{"compound": "S diffusion along the Σ27 (115)[1-10] symmetric tilt grain boundary in fcc Cu", "method": "RPBE", "remark": "the same calculation in r2SCAN missed its lab check", "segregation energy referenced to the solute's lowest-energy site in bulk Cu (negative values favor segregation) [eV]": -0.27}